First-principles data

Compound  Method  TS Al···H distance (bond cleavage) [Å]  Magnitude of the imaginary frequency at the transition state in the rigid-slab approximation [cm^-1]  q_ads(TS), net Bader charge [e]  ZPE correction to the forward barrier [eV]
reaction AlH2* → AlH* + H* on Al-terminated D023-ZrAl3(110)  rev-vdW-DF2  3.15  306  -0.86  -0.06